Computed values

compound & symmetry & system & functional & result \\
\hline
VBaSbO6 & P312 & - & DFT-r2SCAN & formation energy -2.4 eV per atom \\
ordered Cd0.25Zn0.75Se & I-42m & - & PET-OMat-S (machine-learned potential) & bulk modulus K 52 GPa \\
CdPb4Se2Te3 & R3m & - & M06-HF & calculated bandgap energy 6.0 eV \\
manganese aluminum & Pm-3m & +1.5% strain applied along the [111] axis & TM & volume per atom 13 A^3/atom \\
Zr2SrBaO6 & Imm2 & -2% strain applied along the [100] axis & DFT-r2SCAN & distance from O to its farthest first-shell neighbor 2.119 Å; strain averaged over the two transverse directions 0.500 % \\
LiAgAlInS4 & I-4 & - & GW (G0W0 from HSE06) & calculated bandgap energy 3.6 eV \\
Pd4Ni2Co6Fe3 & Cm & 33% unlike-species pairs, Cm ordering & PET-OMat-S (machine-learned potential) & formation energy 0.1 eV per atom \\
Zn2Cd2MgO5 & P1 & P1 ordered phase & DFT-PBEsol & formation energy -1.5 eV per atom \\